According to DFT-HSE06, Ga at the Pt position in L1₂-ordered Pt₃Ag (3.7% Ga-doped) has a N(E) within ~0.4 eV of EF of 0.575 states/eV per atom.
According to DFT-r2SCAN, Li at the In position (site 1 of 2) in super-Cmcm indium antimonide (1/12 substitution) has a N(E) within ~0.4 eV of EF of 0.329 states/eV per atom.
At the DFT-PBEsol level, Sc at the Hf position in HfCo₄Ga₃ (space group P4/mmm) (1/4 substitution) shows a N(E) within ~0.4 eV of EF of 0.636 states/eV per atom.
According to DFT-PBEsol, LaCoO3 (space group Pnma) has a N(E) within ~0.4 eV of EF of 0.829 states/eV per atom.